First-principles data

| Crystal | Symmetry | Case | Theory | Remark | Huang-Rhys parameter for charge state -2, from the relaxed geometry of charge state -3 | Effective phonon frequency ħΩ for charge state -2 in the -2/-3 configuration coordinate diagram [meV] | Huang-Rhys parameter for charge state -3, from the relaxed geometry of charge state -2 | Effective phonon frequency ħΩ for charge state -3 in the -2/-3 configuration coordinate diagram [meV] | Emission FWHM at 0 K for hole capture in charge state -3 [eV] |
|---|---|---|---|---|---|---|---|---|---|
| quartz (SiO2) | P3_221, No. 154 | hydrogen at an interstitial site complexed with a magnesium-on-silicon substitution (H_i–Mg_Si), net spin 1 μB at charge -2 and 0 μB at charge -3 | HISS | one charge is never the lowest (negative U); the pair isn't bound at some charges; an unsure charge correction; one vibration describes it poorly; such values missed their lab check | 95 | 34 | 49 | 65 | 0.64 |